DFT results

At the RPBE on r²SCAN geometries level, Y migration by the vacancy mechanism in HfC (Fm-3m) (on Hf's site, paired with a vacancy of Hf, rich limits set by the pure elements or spontaneous vacancies, ignoring other compounds) (remark: the same calculation in r2SCAN missed its lab check; a lower path may be missing; diffusion in real samples may be far faster) shows an activation energy of diffusion with equilibrium vacancies (Hf-rich) of 11.60 eV and an activation energy of diffusion with equilibrium vacancies (C-rich) of 10.48 eV.
According to r²SCAN on HSE06 geometries, a pair made of substitutional tantalum on the hafnium site and substitutional lanthanum on the hafnium site in m-HfO₂ (+1 charge state, S = 1/2, symmetry close to C1) has a net spin on all the Hf atoms of -0.03 electrons, a net spin on all the La atoms of 0.03 electrons, a net spin on all the O atoms of 1.00 electrons and a net spin on all the Ta atoms of 0.00 electrons.
At the RPBE-D3(0) on r²SCAN+rVV10 geometries level, one H2 molecule on free-standing monolayer 1H-WS2 with a vacancy of one W and three of its S neighbours (cut from the upper face) (remark: r2SCAN+rVV10 missed its lab check on the few such cases measured; the defect has reconstructed, with an atom moved to another site; the molecule can also react with the sheet) shows an adsorption energy (in its physisorption well on the upper side, negative if bound) of -0.095 eV.
At the harmonic transition-state theory on rev-vdW-DF2 level, Ni(cyclo[C(CHCH₃)CHCHCHCH])* → Ni* + cyclo[C(CHCH₃)CHCHCHCH]* on Al-terminated NiAl(100) (remark: this method missed its lab check on barriers; the saddle is mainly another motion than the bond's breaking) shows a log10 of the forward rate constant in s⁻¹ (200 °C) of 6.3, a log10 of the forward rate constant in s⁻¹ (300 °C) of 7.4, a log10 of the forward rate constant in s⁻¹ (400 °C) of 8.2 and a log10 of the backward rate constant in s⁻¹ (300 °C, per site at unit coverages) of 6.8.
According to DFT-HSE06, Sn on P's site in zinc-blende GaP (F-43m) (charge 0, spin 1/2, about C1 symmetry, nucleus: Ga with 3 P at 2.35 to 2.36 Å and 1 Sn at 2.52 Å, 2.52 Å from the atom with the most spin) (remark: the isotropic part lacks core polarization) has an isotropic ⁶⁹Ga hyperfine coupling a of -44.9 MHz and an axial ⁶⁹Ga hyperfine coupling b (A∥ = a + 2b) of -0.50 MHz.
According to ωB97M-V/SMD//B3LYP-D4 with no outer waters, aqueous [VOF₂(OH)(H₂O)]⁻ + H₂O + H⁺ + e⁻ → [VF₂(OH)₂(H₂O)₂]⁻ (remark: this method missed its lab check; the method's mean absolute error on like measurements is 0.49 V) has a standard reduction potential vs SHE of 0.15 V.
At the DD-PBE0 on HSE06 geometries level, a pair made of a vacant yttrium site and substitutional nitrogen on the oxygen site in cubic Y₂O₃ (#206) (charge 0, spin 1, on the Y site with 6 O at a mean 2.28 Å, about C1 symmetry, nucleus: Y with 6 O at 2.18 to 2.63 Å, 3.42 Å from the atom with the most spin, mean of 2 alike) (remark: the isotropic part lacks core polarization) shows an isotropic ⁸⁹Y hyperfine coupling a of -3.23 MHz and an axial ⁸⁹Y hyperfine coupling b (A∥ = a + 2b) of -0.52 MHz.
At the rev-vdW-DF2 level, an ordered monolayer of the phosphonic acid C10H6F17O3P (R-PO(OH)2 → RPO3H* + H*, R = 1H,1H,2H,2H-perfluorodecyl, H* on a surface anion) on clean h-La₂O₃(0001) surface (2.99 molecules/nm², 2 per cell) (remark: this kind of calculation missed its lab check; protons moved, so the layer isn't quite the equation's product; includes a rearrangement of the surface) shows a monolayer thickness (from the uncoated surface's top atom to the molecules', not counting H) of 13.3 Å.
According to DFT-HSE06, an In atom (bonded to 5 O at 2.08 to 2.19 Å; 2.7 Å from the defect's centre; 3.5 Å into the amorphous In2O3 from the interface) at interstitial H (charge +1; 2.1 Å into the amorphous In2O3 from the interface) in a stack of amorphous HfO₂/amorphous In₂O₃ heterostructure (remark: one small model of the interface) has an intrinsic-atomic-orbital (IAO) charge of In (ground state) of 1.24 e.
According to LAK on r²SCAN geometries, an O atom (bonded to 3 In; 2.94 Å from the defect) at an O vacancy with one H 3.9 Å away (charge +1; as H on metal; the missing O was bonded to 1 In and 3 Zn; the metals nearest to the vacant site are Zn at 2.0 Å, Zn at 2.1 Å, Zn at 2.4 Å, In at 2.5 Å and In at 3.0 Å) in amorphous In-Ga-Zn-O (In:Ga:Zn = 3:1:1) (remark: such values missed their lab check; a learned potential made the glass) has a quadrupole coupling C_Q of ¹⁷O of 4.51 MHz.
At the r²SCAN+rVV10 level, the etch step *ZrF4 + HCl(g) → *ZrF4-Cl + H (on 1 O), where Cl is shared with Zr (HCl splitting its H-Cl bond) on fluorinated (1̄11) surface of monoclinic ZrO₂ (18.0 F per nm²) (Zr site with starting neighbours O 1.97, O 1.99, O 2.24, F 2.02, F 2.07, F 2.16, F 2.36 Å, cell area 1.33 nm²) (remark: not checked against measurements; a lower path may exist; the product is barely a minimum; the saddle may be that of another motion; the surface is metastable, as it has a lower form) shows a reverse barrier of 0.01 eV.
At the PBE0-D3(BJ)//ωB97X-D3(BJ) level, the gas-phase protolysis Ru(C2H5)Cp(CO)2 + PH3 → Ru(PH2)Cp(CO)2 + C2H6 (remark: the same calculation in ωB97M-V missed its lab check on transition metals' reaction enthalpies) shows a reaction enthalpy at 298 K of -98.6 kJ/mol.
According to ωB97M-V/SMD//B3LYP-D4, H₃PO₄-assisted aqueous hydrolysis of the Si-O bond of SiF₃-OGe(OH)₃ (a cluster model of SiGe's oxide) (1 M etchant, 3 more waters treated explicitly, associative channel) (remark: this method missed its lab check) has a Gibbs energy of the reactant complex relative to the separated reactants (25 °C) of 20.4 kJ/mol.
According to DD-r²SCAN, F on O's site next to F on O's site in Si2N2O (Cmc21) (in its lowest form at each charge) (remark: the pair may not be bound; its two charges lie on unlike sites or axes; not checked against measurements) has a transition level above valence band (+2/0) of 4.25 eV, a pressure coefficient of the transition level's height above the valence band (+2/0) of -9 meV/GPa and a pressure coefficient of the transition level's depth below the conduction band (+2/0) of 72 meV/GPa.
At the PBEsol on r²SCAN geometries level, a Ti vacancy (4.3 Å into the electrode from the electrode's outer plane; nearest its centre are N at 2.2 Å, N at 2.2 Å and N at 2.2 Å) in a stack of TiN(001)/m-ZrO₂(010)/TiN(001) stack with 5.5 extra O atoms per nm² (remark: atoms' shifts narrowly missed their lab check; one small model of the interface) shows an initial-state Ti 2p binding-energy shift caused by the defect (one atom 3.0 Å from the defect's centre) of 0.05 eV.
At the DFT-PBEsol level, a (110)-oriented SrTiO₃/SrHfO₃ perovskite superlattice (2:2 layering, zero stress, Pc, pc axes labelled a ≤ b, monodomain at 0 K, strain held fixed) (remark: the same calculation in r2SCAN+rVV10 missed its lab check; the cell is polar, so this may be a frozen ferroelectric's response; omits the quantum motion that keeps real SrTiO3 non-polar) shows a mean static permittivity of 52.4, a static permittivity normal to the layers of 66.9, a static permittivity along a of 63.4, a static permittivity along b of 63.4 and a static permittivity along c of 30.3.